formula  symmetry  theory  E_vac − EF [eV]
MnFe8(5-4-13) surface  R-3, #148  r2SCAN  4.06